r2SCAN gives As4 Be2 Si1 Sn1 [Pc] a magnetic moment of 0.00 μB per atom.
r2SCAN+rVV10 predicts that Cs1 K2 Se4 Ta1 [Ama2] has a magnetic moment of 0.00 μB per atom.
derived from HSE06, and from the study of doping limits (r2SCAN, against HSE06's band edges) gives N4 W1 Zn3 [Pmn2<sub>1</sub>] a span between the two doping limits of 2.41 eV.
r2SCAN gives ScCu2P2 [I4/mmm] a formation energy of -0.58 eV per atom.
HSE06 predicts that Cd1 Ge1 Li1 Na1 O4 [Pc] has a computed least direct gap of 4.04 eV.
optB86b-vdW predicts that In1 S1 Si4 [R-3m] has a formation energy of -0.17 eV per atom.
r2SCANh gives Ca23 O32 Pd1 Sn4 [P2/m] a formation energy of -2.86 eV per atom.
r2SCAN+rVV10 gives InP6N11 [C2/m] a shear modulus of 125 GPa and a Young's modulus of 314 GPa.
r2SCAN predicts that the (100) surface of Ni17B8 [Fm-3m] (no spin) has a surface energy of 2.18 J/m².
r2SCAN predicts that SrRu2Sb2 [I4/mmm] has a magnetic moment of 0.00 μB per atom.
r2SCAN predicts that Ca8 O31 Ta16 [Pm] has a formation energy of -2.85 eV per atom.
r2SCAN gives the (100) surface of Pr2ScGaO6 [P21/c] a surface energy of 1.45 J/m².
an optimally tuned hybrid (PBE-based, with a spin-orbit correction) predicts that O3 Rb1 Sn2 Tl1 [P2<sub>1</sub>3] has a computed excess of the least direct gap over the band gap, by the optimally tuned hybrid of 0.04 eV.
the study of a defect (r2SCAN+rVV10, against HSE06's band edges, with one trapped carrier's self-interaction removed) predicts that a P<sub>S</sub> center in β-GeS<sub>2</sub> has a defect's formation energy in mid-gap, under the growth that favours it of 1.15 eV.
r2SCAN gives Ba6 Gd1 Na1 O24 Ti6 Zr2 [Cm] a density of 5.84 g/cm³, an energy above competing phases of 37 meV/atom and a cohesive energy of 6.52 eV/atom.
r2SCAN predicts that NaAg2Te2 [P-3m1] has a volume of 27.5 Å³ per atom.